Zr₃TiMo₂N₆ (space group C2/m); GGA-PBEsol; lowest zone-center optical phonon frequency (negative if imaginary) 122.7 cm^-1